First-principles data

r²SCAN+rVV10 predicts that C16H24Cl4CuN2 in C2 has a hole effective mass along [010] of 8.3 mₑ.
r²SCAN+rVV10 predicts that Tl3Ho3US8 in R-3m (remark: 4f levels left out) has an E_hull of 25 meV per atom, a crystal density of 6.53 g/cm^3 and a non-4f contribution to the total magnetic moment of 0.00 μB per formula unit.
DFT (r2SCAN) predicts that Sc4Pd2ZnIn in R-3m has a heat of formation of -0.66 eV atom⁻¹.
r²SCAN+rVV10 gives Tl4La3PuS8 in R-3m an average Tl Bader charge of 0.59 e, an average La Bader charge of 1.90 e, an average Pu Bader charge of 1.83 e and an average S Bader charge of -1.24 e.
DFT (r2SCAN) predicts that RbCaH2F in P4/mmm has a volume per atom of 18.0 Å³ per atom.
DFT (r2SCAN) predicts that SrSiO3 in R-3c has a hole eff. mass (ab plane) of 14 mₑ and a m*_h,∥c of 15 mₑ.
DFT (r2SCAN) gives Pd2CuZn3Ga3 in P-62m a Bader volume averaged over Pd sites of 17.7 Å^3, a Bader volume averaged over Cu sites of 13.5 Å^3, a Bader volume averaged over Zn sites of 12.8 Å^3 and a Bader volume averaged over Ga sites of 14.2 Å^3.
r²SCAN+rVV10 predicts that Pd2AuBi4 in R-3m has a bulk elastic modulus of 90 GPa.
DFT (r2SCAN) gives Y2CuGa3 in Fmmm a calculated energy gap of 0.00 eV.
r²SCAN+U gives La2FeSbO7 in Imma a maximum sphere-projected spin moment of 4.04 μ_B, an average spin splitting within 1 eV below the valence band maximum of 0.056 eV, an average spin splitting in the lowest 1 eV of unoccupied states of 0.021 eV and an energy difference E_non-AM − E_AM between the most stable non-altermagnetic and altermagnetic orders of 3.7 meV per magnetic atom.
DFT (r2SCAN) predicts that CoAl6Si2 in P-62m has a C11 of 217 GPa, a C12 of 77.6 GPa, a C13 of 42.6 GPa, a C33 of 187 GPa and a C44 of 60.3 GPa.
r²SCAN+U predicts that CrTi(PO4)3 in P1 has a hole mass along an axis tilted 7° from [110] of 3.2 mₑ, a hole mass along an axis tilted 6° from [1−10] of 3.6 mₑ and a hole mass 4° off the ab-plane normal of 10 mₑ.
DFT (r2SCAN) gives AmOCl in P4/nmm a heat of formation of -2.97 eV atom⁻¹. Experiment gives it a formation enthalpy of -227.6 kcal/mol (298 K).
DFT (r2SCAN) predicts that Ba6PtTi5O18 in P3m1 has an electron band mass of 4.70 mₑ.
DFT (r2SCAN) gives HfTiCAs in P-6m2 a plasma frequency ω_p of 4.06 eV, a Fermi velocity v_F (rms) of 3.72 ×10⁵ m/s, a bulk resistivity × electron mean free path of 11.9 ×10⁻¹⁶ Ω m², an ω_p,min of 2.82 eV, a maximum Drude plasma frequency of 4.55 eV and a resistivity–mean free path product along the best axis of 9.66 ×10⁻¹⁶ Ω m².
DFT (r2SCAN) gives Pd4Zn3Si in I4/mmm a plasma frequency ω_p of 6.78 eV, a Fermi velocity v_F (rms) of 8.08 ×10⁵ m/s, a bulk resistivity × electron mean free path of 9.11 ×10⁻¹⁶ Ω m², an ω_p,min of 6.47 eV, a maximum Drude plasma frequency of 7.38 eV and a resistivity–mean free path product along the best axis of 9.05 ×10⁻¹⁶ Ω m².
DFT (r2SCAN) predicts that SrN2 in C2/c has a Bader volume averaged over Sr sites of 17.1 Å^3 and a Bader volume averaged over N sites of 14.6 Å^3.
hybrid DFT (HSE06) predicts that Rb2TcCl5F in I4mm has a calculated E_g (direct) of 3.34 eV.
DFT (r2SCAN) predicts that Ti6MnSe2 in P-62m has a total magnetic moment per atom of 0.27 μB per atom.
DFT (r2SCAN) predicts that Y2Sc2Sn2O in I4/mmm has a plasma frequency ω_p of 2.25 eV, a Fermi velocity v_F (rms) of 2.91 ×10⁵ m/s, a bulk resistivity × electron mean free path of 30.3 ×10⁻¹⁶ Ω m², an ω_p,min of 2.06 eV, a maximum Drude plasma frequency of 2.34 eV and a resistivity–mean free path product along the best axis of 28.4 ×10⁻¹⁶ Ω m².
DFT (r2SCAN) predicts that Ca2MgSi2O7 in P21/c has an E_hull of 20 meV per atom, an E_coh of 6.15 eV atom⁻¹ and a crystal density of 3.07 g/cm^3. Experimentally, Ca2MgSi2O7 (akermanite, P-421m) has a density of 2.94 g/cm³ (from specific gravity).
DFT (r2SCAN) predicts that Mg2Pd4Ag3 in C2/m has an ε_2^inter(0.5 eV) of 73, an ε_2^inter(0.75 eV) of 29, an ε_2^inter(1 eV) of 20, an ε_2^inter(1.25 eV) of 17, an ε_2^inter(1.5 eV) of 14 and an ε_2^inter(2 eV) of 13.
DFT (r2SCAN) gives Ta2Cr4C3As3 in C2/c a bulk resistivity times mean free path along the axis where the product is largest of 44.9 ×10⁻¹⁶ Ω m².
DFT (r2SCAN) gives CsLaP4O12 in P21 a bulk elastic modulus of 46 GPa.
DFT (r2SCAN) predicts that Ba2TaNb4O9 in P4/mmm has a heat of formation of -2.84 eV atom⁻¹.
DFT (r2SCAN) predicts that CaRu2GaC in Cmcm has an electric field gradient V_zz at C of -3.30 ×10²¹ V/m² and an EFG asymmetry parameter η at the C site of 0.27.
r²SCAN+rVV10 shifted to the HSE06 gap predicts that CsRbNiH6 in P3m1 has a photon energy hν at the 1 per micron onset of direct absorption of 4.28 eV, a calculated excess of the optical onset over the energy gap of 0.06 eV, a photon energy hν at the 10 per micron onset of direct absorption of 4.54 eV, a direct absorption coefficient at 589 nm of 0.00 per μm and a theoretical maximum power conversion efficiency of a 0.5 μm thick solar cell from direct absorption of 0.0 %.
DFT (r2SCAN) gives ordered Zr0.25Ti0.75Zn in P4/mmm an electric field gradient V_zz at Zr of -2.37 ×10²¹ V/m², an EFG asymmetry parameter η at the Zr site of 0.00, an absolute value of eQV_zz/h at the zirconium nucleus of 10.1 MHz, a highest NQR transition frequency for Zr of 3.03 MHz, an electric field gradient V_zz at Zn of 0.37 ×10²¹ V/m² and an EFG asymmetry parameter η at the Zn site of 0.29.
DFT (r2SCAN) gives MgWO4 in Pbcn a cohesive energy including spin-orbit coupling of 6.04 eV atom⁻¹.
DFT (r2SCAN) gives Y3CrAl3Si2 in P-62m an average Y Bader charge of 1.53 e, an average Cr Bader charge of -0.87 e, an average Al Bader charge of 0.33 e and an average Si Bader charge of -2.36 e.
DFT (r2SCAN) gives CoGa2 in Fddd a reflectance at 450 nm of 43 %, a reflectance at 550 nm of 39 %, a reflectance at 633 nm of 40 % and a reflectance at 650 nm of 41 %.
DFT (r2SCAN) gives CoRuIr4 in Cmc21 a cobalt 3d occupation number per atom of 7.7, a band center ε_3d − E_F of occupied Co states of -2.54 eV, a ruthenium 4d occupation number per atom of 7.2, a band center ε_4d − E_F of occupied Ru states of -3.22 eV, an iridium 5d occupation number per atom of 7.8 and a band center ε_5d − E_F of occupied Ir states of -3.89 eV.